| formula | space group | case | method | remark | result |
|---|---|---|---|---|---|
| 2H-NbS2 | - | Ru atom occupying a Nb lattice site (Ru_Nb), 1-in-8 replacement | r2SCAN+D3(BJ) | - | DOS within ~0.4 eV of EF 0.415 states/eV per atom |
| Pt3AgCu8 | Pmmm | Zn atom occupying a Pt lattice site (Zn_Pt) (next to 12 Cu), 1-in-12 replacement | r2SCAN+rVV10 | - | DOS within ~0.4 eV of EF 0.351 states/eV per atom |
| Y2Pt3Cu(10-10) slab | P6_3/mmc | d_slab = 14.1 Å | DFT (PBEsol) | - | surface energy per unit area 1.8 J/m² |
| KH3Cu2P2O8F2 | C2/m | neutral O vacancy (V_O) (site 1 of 3), 36 atoms/cell | hybrid DFT (HSE06) | - | total magnetic moment per cell 2 Bohr magnetons; maximum local spin moment 0.801 Bohr magnetons |
| TaCr2 | Fd-3m | Na atom occupying a Ta lattice site (Na_Ta), 1-in-8 replacement | PET-OMat-S (machine-learned potential) | - | substitution energy 4.4 eV |
| AuAl | P-6m2 | In substituting for Al, 5.56% In | DFT (PBEsol) | - | DOS within ~0.4 eV of EF 0.299 states/eV per atom |
| Ba2AuS3 | C2/m | - | SCAN+rVV10 | - | DOS within ~0.4 eV of EF 0.090 states/eV per atom |
| In3Ga4P2As5 | Cm | - | r2SCAN+D3(BJ)-ATM | - | average volume per atom 24 A^3/atom |
| Li7TaO6 | R3 | Pt substituting for Li (site 1 of 3), 1 in 28 | SOGGA11-X | - | calculated largest Eg near the Fermi energy 4.815 eV; calculated energy gap between occupied and unoccupied states 4.815 eV; total magnetic moment per cell 1 Bohr magnetons; maximum local spin moment 0.724 Bohr magnetons |
| lithium niobite (LiNbO2) | - | Na atom occupying a Nb lattice site (Na_Nb), 1-in-8 replacement | AM05 | doubtful: it includes the strain energy of another functional's geometry | substitution energy 3.5 eV |
| MgO2 | Pa-3 | Y substituting for Mg, 1 in 16 | DFT (r2SCAN) | - | lattice parameter a 4.882 Å; ⟨dNN⟩ (dopant site, 6-fold coordination) 2.245 Å; relative change in volume per atom 2.965 % |
| Co3Sn4 | R-3m | neutral Co vacancy (V_Co) (next to 1 Co and 7 Sn), 28 atoms/cell | DFT (PBEsol) | - | DOS within ~0.4 eV of EF 0.828 states/eV per atom; spin polarisation near the Fermi level -17.09 %; total magnetic moment per cell 2.594 Bohr magnetons; maximum local spin moment 0.626 Bohr magnetons |
| Ca2In8Sn | Cmmm | Hf substituting for Ca, 1 in 6 | DFT (r2SCAN) | - | DOS within ~0.4 eV of EF 0.461 states/eV per atom |
| CsHg2GaTe4(001) slab | I222 | d_slab = 18.9 Å | DFT (r2SCAN) | - | E_vac − E_VBM 5.5 eV |
| Hf3Ru3Ge2Si | P-62m | - | DFT (PBEsol) | - | DOS within ~0.4 eV of EF 0.442 states/eV per atom |
| TaNb2(010) slab | Cmmm | d_slab = 20.8 Å | hybrid DFT (HSE06) | - | DOS within ~0.2 eV of EF 1.123 states/eV per atom |
| BaAl4O7 | Pmn2_1 | - | DFT (r2SCAN) | - | energy at which optical absorption first reaches 10 per micrometre 6.599 eV; reflectance R at λ = 589 nm 6.449 %; refractive index n (λ = 589 nm) 1.681; k (589 nm) 0.000; refractive index n (λ = 193 nm) 2.033; k (193 nm) 0.129 |
| Ca2GeS4 | P2_1 | As atom occupying a S lattice site (As_S) (site 3 of 4), 1-in-16 replacement | r2SCAN+D3(BJ) | - | calculated energy gap between occupied and unoccupied states 0.916 eV |
| Ti2NbSn | Fm-3m | As substituting for Sn, 1 in 8 | DFT (r2SCAN) | - | lattice parameter a 6.544 Å; ⟨dNN⟩ (dopant site, 8-fold coordination) 2.774 Å; relative change in volume per atom -1.381 % |
| BeZn2TeSe2 | Cm | - | PBEsol+U | - | calculated electronic band gap 1.4 eV |
| Mn2ZrWO8(010) slab | Cmmm | d_slab = 10.5 Å | DFT (r2SCAN) | not the ground state | conduction band minimum below the vacuum level 5.7 eV |
| Ti5V3Al2N6 | P3m1 | Mn atom occupying a vanadium lattice site (Mn_V) (site 1 of 3), 16.7% Mn-doped | r2SCAN+rVV10 | doubtful: the cells may be in different spin or electronic states, so their differences needn't come from the stated change | DOS within ~0.4 eV of EF 0.458 states/eV per atom |
| La2Rh3Hg | R-3m | - | DFT (PBEsol) | - | formation enthalpy -0.6 eV atom⁻¹ |
| Pd2AsTe | P-6m2 | - | DFT (r2SCAN) | - | lattice parameter a 3.979 Å; lattice constant c 5.735 Å; crystal density 8.771 g cm⁻³; average nearest-neighbour interatomic distance 2.687 Å; minimum atomic pair distance r_min 2.664 Å |
| KTaO3(001) slab | C2/c | d_slab = 10.5 Å | DFT (PBEsol) | - | surface energy per unit area 0.6 J/m² |
| BaCu4As2(10-10) slab | R-3m | d_slab = 6.0 Å | HISS | - | E_vac − EF 3.6 eV |
| MgHf5Ir6(001) slab | Immm | d_slab = 6.5 Å | DFT (r2SCAN) | - | surface energy per unit area 2.2 J/m² |
| LaFe3Ge2 | P6_3/mmc | - | DFT (PBEsol) | - | lattice parameter a 3.998 Å; lattice constant c 13.96 Å |
| Ca2BiSb(11-20) slab | R3m | d_slab = 7.3 Å | r2SCAN+SOC | doubtful: it includes the strain energy of another functional's geometry | surface energy per unit area 0.7 J/m² |
| Hf5TaC6 | C2/m | (010) surface, 4.9 Å film | HSEsol | - | E_vac − EF 3.6 eV |
| Cd5Zn2S6Se | R3m | neutral Cd vacancy (V_Cd) (site 2 of 5), 42 atoms per supercell, pure elements as reference | r2SCAN+rVV10 | doubtful: it includes the strain energy of another functional's geometry | defect formation enthalpy ΔHf 4.6 eV |
| Cr2CoB2(101) slab | P4/mbm | d_slab = 9.1 Å | HISS | doubtful: it includes the strain energy of another functional's geometry | surface energy per unit area 2.8 J/m² |